Computed values

[rev-vdW-DF2] fully passivated Si(100)-2×1 with one NH₂ on each dimer atom along one side of the row and one H on each along the other, band of the Mo-N stretch of NH bonded to Mo and Si (mixed with the Si-N stretch of NH bonded to Mo and Si; one mode per cell) at the reacting site after the step N-H* + MoO2Cl2 → N-MoO2Cl* + HCl, supercell cross-section 1.2 nm² (remark: the product may have lower forms): ν̃_harm = 821 cm⁻¹